DFT (r2SCAN) gives the Ir_Cu-H_i pair in copper (Cu) [Fm$\bar{3}$m] (108-site supercell, 1.74 Å apart, sharing 4 host neighbours, H beside 5 Cu) a minimum H-Cu distance of 1.88 Å.